Calculated properties

HISS run on V_O near the a-Al₂O₃/a-InGa₃Zn₂O₈ interface, 0.7 Å into the amorphous Al2O3 from interface 1, at a site bonded to 3 Al (remark: one site in one model; one charge is only metastable; a lower structure may be missing; the same calculation in HSE06 missed its lab check) finished: transition level above valence band of amorphous InGa3Zn2O8 (+2/+1) = 5.34 eV, transition level above valence band of amorphous InGa3Zn2O8 (+2/0) = 4.71 eV
TASK run on oxygen vacancy with incorporated hydrogen near the interface between amorphous HfO₂ and the amorphous InGa₃Zn₂O₈ beneath it, 1.4 Å into the amorphous InGa3Zn2O8 from interface 1 (remark: one site in one model; the glass itself may hold the carrier; the passivant doesn't stay bonded at the defect; includes a wider rearrangement of the stack; its depth differs with its charge; the same calculation in HSE06 missed its lab check) finished: transition level above valence band of amorphous InGa3Zn2O8 (+3/+1) = 2.50 eV